We ran ωB97M-V//ωB97X-D3(BJ) on gaseous Fe(OH)(Me-amd) (name: (N,N'-dimethylacetamidinato)(hydroxo)iron) and found that its Fe 4s component of the MO hosting the attached electron after anion rearrangement is 46 %, its Fe 3d component of the MO hosting the attached electron after anion rearrangement is 42 %, its share of the molecular orbital holding the rearranged anion's excess electron that falls outside the free atoms' occupied shells is 8 % and its root-mean-square radius of the orbital occupied by the excess electron in the rearranged anion is 1.9 angstrom.